Calculated properties

Within r²SCAN, GaCoRuTa (P4/nmm) (remark: doubtful: it includes the strain energy of another functional's geometry) is found to have a relative energy vs. F-43m ordering of -1.858 meV atom⁻¹. AlIrNbLi (P-42m) was studied in WC (remark: doubtful: it includes the strain energy of another functional's geometry), where its relative energy vs. F-43m ordering equals 128.2 meV atom⁻¹. SnRbCsI6 (P42/mmc) was studied in PET-OMat-S (machine-learned potential) (remark: doubtful), where its relative energy vs. F-43m ordering equals -0.184 meV atom⁻¹.